Calculated properties

Mg2Zr2(TeO6)(BO3)2 (C2), temperature: 300 | HSE | κL along the highest-κL direction (BTE, HSE06, 300 K): 7.36 W/(m·K) | orientation-averaged phonon thermal conductivity at 300 K excluding phonon-isotope scattering (BTE with the HSE06 hybrid functional): 7.00 W/(m·K) | relative weight of the four-phonon channel in the scattering of phonons that carry heat, from HSE06-based Boltzmann transport at 300 K: 2.4 % | mean free path above which phonons carry half of the heat at 300 K (Boltzmann transport, HSE06): 42.9 nm | a-axis lattice thermal conductivity at 300 K (BTE, HSE06): 7.33 W/(m·K) | BTE-calculated LTC along the b axis at 300 K using HSE06: 6.40 W/(m·K)